Computed values

PBEsol run on hexagonal dicobalt germanide, at 2 GPa finished: density of states within about 0.2 eV of the Fermi level = 1.100 states/eV per atom
PBE+D3(BJ) run on WReS2Se2 (P3m1) finished: density of states within about 0.2 eV of the Fermi level = 0.500 states/eV per atom
GFN1-xTB (tight binding) run on WPtS4, sheet finished: density of states within about 0.2 eV of the Fermi level = 0.255 states/eV per atom
PBEsol run on VTaS2Se2, two-dimensional crystal (remark: doubtful) finished: density of states within about 0.2 eV of the Fermi level = 0.507 states/eV per atom
PBE run on In2Cu2CoNi (P-6m2), at the lattice parameters of NiAgCu2In2 finished: density of states within about 0.2 eV of the Fermi level = 0.796 states/eV per atom, spin polarisation near the Fermi level = -38.71 %, largest spin moment on one atom = 0.991 μB
PBE+D3(BJ) run on Sn2SSe2Te (P3m1), at 6 GPa finished: density of states within about 0.2 eV of the Fermi level = 0.513 states/eV per atom
LDA (VWN) run on WNb2C3 (P-3m1), at 10 GPa finished: density of states within about 0.2 eV of the Fermi level = 0.399 states/eV per atom
PBE+D4 run on In3AlPSb3 (R3m) finished: density of states within about 0.2 eV of the Fermi level = 0.431 states/eV per atom
r2SCAN+SOC run on Au3In4Sn2 (P-3m1), +1.5% uniaxial strain along [0001] finished: density of states within about 0.2 eV of the Fermi level = 0.320 states/eV per atom
PBEsol run on MoSi4C5 (P3m1), +1.5% uniaxial strain along [0001] finished: density of states within about 0.2 eV of the Fermi level = 0.176 states/eV per atom, energy relative to the unstrained cell = 3.680 meV/atom, uniaxial stress, positive in tension = 6.972 GPa
LAK run on SnTaSr2O6 (P4/mmm), at 1.5 GPa (remark: doubtful) finished: density of states within about 0.2 eV of the Fermi level = 0.127 states/eV per atom
PBEsol run on Pt2CuTi (P4/mmm), at 16 GPa finished: density of states within about 0.2 eV of the Fermi level = 0.946 states/eV per atom, mean Fermi velocity = 2.535 10⁵ m/s
SCAN run on NbWTiC2 (R3m) finished: density of states within about 0.2 eV of the Fermi level = 0.349 states/eV per atom
PBEsol run on Bi2SbTe3 (P-3m1), (0001) in-plane biaxial strain of -1.6% finished: density of states within about 0.2 eV of the Fermi level = 0.601 states/eV per atom, energy relative to the unstrained cell = 2.817 meV/atom, mean in-plane stress, positive in tension = -0.799 GPa
PBE+D3(BJ) run on SbGaSe2Te (Cm), (100) in-plane biaxial strain of +1% (remark: doubtful) finished: density of states within about 0.2 eV of the Fermi level = 0.167 states/eV per atom
PBEsol run on MoCoGe2 (P2_1), +2% strain along [010], no Poisson relaxation finished: density of states within about 0.2 eV of the Fermi level = 0.880 states/eV per atom, energy relative to the unstrained cell = 4.696 meV/atom, uniaxial stress, positive in tension = 5.798 GPa
WC run on WSnYbO6 (P4mm) (remark: doubtful) finished: density of states within about 0.2 eV of the Fermi level = 0.615 states/eV per atom
PBEsol run on α-molybdenum disilicide finished: density of states within about 0.2 eV of the Fermi level = 0.088 states/eV per atom
PBE+U run on AuAlO2 (R-3m) (remark: doubtful) finished: density of states within about 0.2 eV of the Fermi level = 0.059 states/eV per atom
LDA run on Pb3Sn2Si3 (R3m) finished: density of states within about 0.2 eV of the Fermi level = 0.118 states/eV per atom
PBE run on VTiSi4 (Amm2), ε_[001] = -3%, uniaxial finished: density of states within about 0.2 eV of the Fermi level = 0.518 states/eV per atom, energy relative to the unstrained cell = 6.200 meV/atom, uniaxial stress, positive in tension = -4.967 GPa
PBE run on BiAlNi6 (Pmm2) (remark: doubtful) finished: density of states within about 0.2 eV of the Fermi level = 0.766 states/eV per atom
PBE run on Ta2ZnSn (Pmmm), +1.6% biaxial strain in the (001) plane finished: density of states within about 0.2 eV of the Fermi level = 0.550 states/eV per atom, energy relative to the unstrained cell = 8.586 meV/atom, mean in-plane stress, positive in tension = 4.706 GPa
PW91 run on PdCoBaAs2 (I-4m2) (remark: not the ground state) finished: density of states within about 0.2 eV of the Fermi level = 0.739 states/eV per atom, spin polarisation near the Fermi level = -3.14 %
r²SCAN run on FeMn (P-6m2) finished: density of states within about 0.2 eV of the Fermi level = 1.130 states/eV per atom, mean Fermi velocity = 3.524 10⁵ m/s
PBEsol run on ZrSc2BaS4 (C2/m), biaxially strained by +1.5% in the (001) plane, cell otherwise fixed finished: density of states within about 0.2 eV of the Fermi level = 0.417 states/eV per atom
r2SCAN+rVV10 run on NbHf2C2N (P3m1) finished: density of states within about 0.2 eV of the Fermi level = 0.244 states/eV per atom
LDA run on CuZnBiS4 (I-4), at 0.5 GPa (remark: doubtful) finished: density of states within about 0.2 eV of the Fermi level = 0.438 states/eV per atom
revPBE run on Pd3Ru3Sc2C2 (P-4m2) finished: density of states within about 0.2 eV of the Fermi level = 0.558 states/eV per atom
MS2 run on NiPt2CoSi4 (Pm), at 3 GPa finished: density of states within about 0.2 eV of the Fermi level = 0.281 states/eV per atom
revPBE run on PtCo2Fe (P2/m) finished: density of states within about 0.2 eV of the Fermi level = 0.892 states/eV per atom, mean Fermi velocity = 2.996 10⁵ m/s, spin polarisation near the Fermi level = -62.43 %, largest spin moment on one atom = 2.716 μB
PBE run on Ni5Lu (P6/mmm), sheared by +1.12% between the [0001] and [11-20] axes finished: density of states within about 0.2 eV of the Fermi level = 1.023 states/eV per atom, spin polarisation near the Fermi level = -33.17 %, largest spin moment on one atom = 0.372 μB, energy relative to the unstrained cell = 0.372 meV/atom, shear stress = 0.795 GPa